Simulation summary

orthorhombic MgZn3STe3 (Amm2), +1% uniaxial strain along [100]; DFT (r2SCAN); electron effective mass 0.15 electron masses
tetragonal Mo2Ru (I4/mmm); PBEsol+DMFT; largest lasting moment of a d shell in the paramagnet 0.197 μB; largest instantaneous moment of a d shell 1.753 μB; mass enhancement of the quasiparticles 1.184
orthorhombic MgCdPb2O4 (Pmm2); r2SCAN+rVV10 (remark: doubtful: it includes the strain energy of another functional's geometry); formation energy -1.50 eV per atom
monoclinic WV3O8 (P2/m), +2.4% shear strain between [010] and [001]; DFT (PBEsol); magnetic moment 0.34 μB per atom
hexagonal strontium oxide (P63/mmc), +1% biaxial strain in the (11-20) plane; SCAN; median energy of the optical transitions 8.876 eV
stannite Cu2CdSiTe4 (I-42m), -2.4% biaxial strain in the (110) plane; hybrid DFT (HSE06); theoretical band gap 1.06 eV
trigonal Na2BeGeAs2 (P3m1); DFT (r2SCAN); median energy of the optical transitions 3.786 eV
rhombohedral K5CuP2 (R-3m); DFT (PBEsol); formation energy -0.27 eV per atom
orthorhombic NbMnFe (Imma); DFT (r2SCAN) (remark: doubtful: a missing or small moment may come from starting with too little spin, or none); formation energy 0.19 eV per atom
rhombohedral AlB4N3As2 (R3m); PET-MAD-S 1.6 (machine-learned potential); volume 10.0 Å³ per atom
trigonal HgZn7S6Se2 (P3m1); PET-OMat-S (machine-learned potential); volume 21.8 Å³ per atom
hexagonal Ni5Cu (P-6m2), -1.5% biaxial strain in the (0001) plane; DFT (LDA); magnetic moment 0.42 μB per atom
monoclinic Cd3Zn2Te5 (Cm), -1.6% biaxial strain in the (100) plane; DFT (r2SCAN); volume 31.8 Å³ per atom
wurtzite-derived Mg2PN3; RS-DDH; theoretical smallest direct gap 6.492 eV
orthorhombic SrPdS2O (Cmcm); DFT (r2SCAN); density of states within about 0.2 eV of the Fermi level 0.414 states/eV per atom
cubic Cs2KNiF6 (Fm-3m); TM; density of states within about 0.2 eV of the Fermi level 0.531 states/eV per atom; spin polarisation near the Fermi level 100 %; largest spin moment on one atom 0.880 μB